Calculated properties

Q: What does DFT-LDA give for vacancy-compensated Al-doped Pca2₁ ZrO2, Al on 6.25% of cation sites and vacancies on 1.56% of O sites ((001)-oriented film at -1% epitaxial strain, biaxial, one Zr30Al2O63 special quasirandom structure, uniform switching through the t-phase) (remark: not checked against measurements)?
A: The barrier height for polarization switching is 45.2 meV per formula unit, the energy of the switched state referenced to the as-built state, dopants staying on the same sites is 43.3 meV per formula unit and the Ps = ΔP/2 along the c axis is 48.3 μC/cm².

Q: What does ωB97M-V//ωB97X-D3(BJ) give for the reaction WFCl2⁺(g) → WCl2⁺(g) + F(g) (remark: not checked against measurements; a ground state's spin is unsure)?
A: The ΔE of dissociation at 0 K is 5.45 eV.